crystal	case	method	remark	Bader net atomic charge of the reacting O at the saddle point [e]	Bader net atomic charge of the reacting H at the saddle point [e]	Bader net atomic charge of the reacting In at the saddle point [e]	Bader net atomic charge of the reacting C at the saddle point [e]
amorphous SiO2 surface bearing 4.1 OH groups per nm²	reaction O-H* + InCp → O-In* + CpH (InCp = (cyclopentadienyl)indium) at a full inhibitor layer of (dimethylamino)trimethylsilane (bound by SiMe3(NMe2) + H* → SiC3H9* + C2H7N; 2.8 per nm²), surface cell area 1.45 nm²	r2SCAN+rVV10	one patch of a glass that a learned potential made; the slab has a lower form	-1.48	0.45	0.79	-0.20